| Compound | Symmetry | System | Method | Remark | Result |
|---|---|---|---|---|---|
| amorphous In-Ga-Zn-O (In:Ga:Zn = 2:1:2) | - | O atom (neighbours In at 2.08 Å (which has 5 O), Ga at 2.11 Å (5 O), In at 2.18 Å (5 O), In at 2.25 Å (6 O)), defect-free, quenched sample 3, 1 eV broadening, energy scale calibrated to ZnO's measured peak | LAK with a full core hole on r2SCAN geometries | not checked against measurements; a learned potential made the glass | peak cross-section of the O K-edge absorption (1st of 2 peaks) 0.85 Mb; peak cross-section of the O K-edge absorption (2nd of 2 peaks) 0.89 Mb |
| gas-phase reaction GaCl3(NCMe) → GaCl3 + MeCN | - | NCMe: acetonitrile | PBE0-D3(BJ) | this method missed its lab check | bond dissociation enthalpy at 298 K 85.4 kJ/mol; reaction entropy at 298 K and 1 bar 137 J/(mol K) |
| wurtzite AlN alloyed with Lu at 33.3% of the cation sites | - | (0001) film at -1% biaxial strain, one quasi-random Al32Lu16N48 cell | r2SCAN+rVV10 | - | mean Bader charge of Al 2.49 e; mean Bader charge of Lu 1.92 e; mean Bader charge of N -2.30 e |
| the gas-phase ion-pair formation e⁻ + GeH2(NH3) → GeH(NH3)⁺ + H⁻ + e⁻ | - | - | PBE0-D3(BJ)//ωB97X-D3(BJ) | not checked against measurements | thermochemical threshold energy at 0 K 8.68 eV |
| 3C-SiC | F-43m | Rh on Si's site, charge +1, no free-carrier scattering, 1e20 defects/cm³ | PBEsol (partly with r2SCAN force constants) + T-matrix and Boltzmann transport | the same calculation in r2SCAN missed its lab check on dopants that give free carriers; the defect's scattering is probably a little low; from a small supercell, whose images affect the defect strongly | mean phonon-defect scattering rate (2 THz) 0.89 ns⁻¹; mean phonon-defect scattering rate (3 THz) 11 ns⁻¹; mean phonon-defect scattering rate (4 THz) 310 ns⁻¹; mean phonon-defect scattering rate (6 THz) 80 ns⁻¹; mean phonon-defect scattering rate (8 THz) 79 ns⁻¹; mean phonon-defect scattering rate (12 THz) 87 ns⁻¹ |
| initially bare InP(110) surface at HCl coverage of 4.1 nm⁻² | - | 1.47 nm² cell | r2SCAN+rVV10 | from a provisional projection | mean Cl-In ICOHP (added Cl bonded to 1 In) -5.43 eV; mean Cl-In bond order ICOBI (added Cl bonded to 1 In) 0.81 |
| amorphous oxide of In and Zn in the atomic ratio 1:3 | - | O atom (bonded to 4 Zn; 3.37 Å from the defect) at interstitial H (charge +1; as a hydroxyl; nearest metals Zn at 2.5 Å, Zn at 2.5 Å, Zn at 2.6 Å, Zn at 2.6 Å and Zn at 2.6 Å) | LAK on r2SCAN geometries | such values missed their lab check; a learned potential made the glass; includes a lasting rearrangement of the glass | quadrupole coupling C_Q of ¹⁷O 4.07 MHz |
| amorphous In-Ga-Zn-O (In:Ga:Zn = 3:2:1) | - | O atom (bonded to 2 In and 1 Ga; 3.00 Å from the defect) at an O vacancy holding one H (charge -1; as H on metal; the missing O was bonded to 2 In, 1 Ga and 1 Zn; nearest metals Ga at 2.1 Å, In at 2.1 Å, Zn at 2.4 Å, In at 2.5 Å and In at 3.6 Å) | LAK on r2SCAN geometries | such values missed their lab check; a learned potential made the glass; metals trap two of the electrons, and in HSE06 such forms are almost never as stable as charge +1; includes a lasting rearrangement of the glass | quadrupole coupling C_Q of ¹⁷O 4.67 MHz |
| BN | F-43m | interstitial Fe, charge +2, no free-carrier scattering, 1e20 defects/cm³ | r2SCAN + T-matrix and Boltzmann transport | this method missed its lab check on dopants that give free carriers; the defect's scattering is probably a little low; rough, as a distortion around the defect is nearly unstable | reduction of the lattice thermal conductivity at 300 K 75 %; added thermal resistivity at 300 K 3.7 m K/kW |
| pristine Rh(111) | - | surface Rh atom (bonded to 9 Rh, and to S of the adsorbate; 0.1 Å above the adsorbate-free surface's top heavy atom; one of 2 alike) beside reacted EtSH (split into C2H5S (on Rh) and H (on Rh)), coverage 1.01 per nm² | r2SCAN ΔSCF on r2SCAN+rVV10 geometries | its lab check passed, but had no case like this; other products may be lower | core-level Rh 3d5/2 binding energy (from the Fermi level, calibrated to one measured line) 307.05 eV; core-level Rh 3d5/2 binding-energy shift (relative to the substrate's own line) -0.17 eV; initial-state part of the Rh 3d5/2 shift (relative to the substrate's own line) -0.32 eV; final-state (screening) part of the Rh 3d5/2 shift (relative to the substrate's own line) 0.15 eV |
| isolated slab of 8 cation layers cleaved from bulk α-Al2O3 (corundum, R-3c) along the (0001) plane | - | indexed on a 4.8 × 4.8 × 13.0 Å cell, with 1 × (O replaced by NH) on each face per 20 Å² cell | PBEsol on r2SCAN+rVV10 geometries | not checked against measurements; sensitive to the arrangement of H | magnitude of the difference between its faces' vacuum levels 0.00 eV |
| Cu(111) with adsorbed CHNH2 | - | - | rev-vdW-DF2 | this method missed its lab check | formation energy (against CH4(g), NH3(g) and H2(g)) 2.03 eV |
| decomposition of surface-bound N2H4 to 2 surface-bound NH2 fragments on the Mo(111) facet | - | - | r2SCAN+rVV10//rev-vdW-DF2 | not checked against measurements | reaction energy (each species adsorbed separately) -3.10 eV |
| orthorhombic Si2ON2 (disilicon dinitride oxide) | Cmc21, #36 | substitutional hafnium on the silicon site | DD-RSH-CAM | spin-orbit coupling matters here, and is left out; less sure for a partly filled d or f shell; the host's gap may be too wide | transition level above valence band (+1/0) 0.92 eV; transition level below conduction band (+1/0) 7.19 eV; transition level above valence band (0/-2) 6.57 eV; transition level below conduction band (0/-2) 1.54 eV |
| C on Se's site beside a vacancy of Se across the layer in free-standing monolayer 2H-WSe2 | - | - | r2SCAN+rVV10 | - | most stable charge with Fermi level in mid gap 0.00 e |
| pristine p(2×2)-reconstructed Si(100) with buckled dimers | - | C atom (in C3H8N; bonded to 3 H and C) of the adsorbed product of the step Hf(NEtMe)4 → Hf(NEtMe)3* + NEtMe*, coverage 0.85 per nm² | PBEsol ΔSCF on r2SCAN+rVV10 geometries | its lab check passed, but had no case like this; the product may have lower forms | core-level C 1s binding energy (from the vacuum level of the adsorbate-free surface, calibrated to one measured line) 289.81 eV |